Computed values

LDA run on CdZnSe2 (space group P-4m2) finished: V/N = 24.1 A^3/atom
GGA-PBEsol run on Pb4S3Se (space group R-3m, rhombohedral) finished: formation energy from the elements = -0.55 eV per atom
PET-OMAD-S (machine-learned potential) run on InGaAsP (space group Pmm2, orthorhombic) finished: incompressibility = 64 GPa
r²SCAN run on rock-salt zirconium(II) oxide finished: formation energy from the elements = -2.45 eV per atom